Mn2GeO4 (Pnma): theory against experiment

Néel temperature. Calculations give 44 K with r²SCAN+U. Experiment gives 47 K (olivine, highest of three magnetic transitions).

Curie-Weiss temperature. Calculations give -109 K with r²SCAN+U. Experiment gives -162 K (orthorhombic).

Density. Calculations give 4.78 g/cm³ with r²SCAN+U, 4.84 g/cm³ with DFT-r2SCAN and 4.79 g/cm³ with DFT-HSE06. In the lab it is 4.79 g/cm³ (α, olivine type, X-ray density) and 4.82 g/cm³ (α, olivine type, X-ray density).